DFT results

MgPbSnSe₃ in P3m1, no. 156, in the MgPbSnS₃ lattice
functional: hybrid DFT (HSE06)
calculated VBM–CBM gap: 0.00 eV

ScP in P-6m2, +3% uniaxial strain along [11-20]
functional: hybrid DFT (HSE06)
calculated VBM–CBM gap: 0.00 eV
measured: unstrained ScP (Fm-3m): band gap 1.1 eV

Ba₂Ir₂Al₇Sn in P2/m, no. 10
functional: hybrid DFT (HSE06)
calculated VBM–CBM gap: 0.00 eV

La₃AsS₃ in P2₁/m, no. 11, +1.6% [001] uniaxial strain
functional: hybrid DFT (HSE06)
calculated VBM–CBM gap: 0.84 eV

Mn₃SiTe₄ in I4̄2m, no. 121
functional: hybrid DFT (HSE06)
remark: not the ground state
calculated VBM–CBM gap: 0.00 eV

Cu2ZnGaTe4 in I-4, -1% uniaxial strain along [100]
functional: DFT (r2SCAN)
calculated VBM–CBM gap: 0.00 eV

Mg₂Pb₃GeSn₂S₈ in C2/m, no. 12, in the Mg₂Pb₃GeSn₂Se₈ lattice
functional: hybrid DFT (HSE06)
calculated VBM–CBM gap: 0.89 eV

SrSiF in R3̄m, no. 166
functional: HSEsol
calculated VBM–CBM gap: 0.84 eV

Y₂Hg₂In in P4/mbm, no. 127, (100) biaxial strain, ε = -4.5%
functional: DFT (r2SCAN)
calculated VBM–CBM gap: 0.00 eV

carbon diselenide in Pa3̄, no. 205, under an applied pressure of 3 GPa
functional: HSE06+D3
calculated VBM–CBM gap: 2.77 eV

rock-salt VN in Fm-3m, at 16 GPa
functional: PBEsol+DMFT
calculated VBM–CBM gap: 0.00 eV
measured: VN (NaCl type, Fm-3m) at ambient pressure: band gap 0 eV (a metal, no gap)

MgHgZnSe₃ in P6₃mc, no. 186, under an applied pressure of 6 GPa
functional: hybrid DFT (HSE06)
calculated VBM–CBM gap: 1.49 eV

boron antimonide in P4₂/mnm, no. 136, +2.4% [110]/[001] shear strain
functional: TASK
calculated VBM–CBM gap: 0.92 eV

Y3C in R-3m, at 1 GPa
functional: DFT (r2SCAN)
calculated VBM–CBM gap: 0.00 eV

Sr₂Au₃Ag₄ in Fmmm, no. 69, in the Sr₂Pd₃Ag₄ lattice
functional: DFT (LDA)
calculated VBM–CBM gap: 0.00 eV

SrCaHf₂O₆ in P4/mmm, no. 123
functional: PBE0@PBE
calculated VBM–CBM gap: 6.28 eV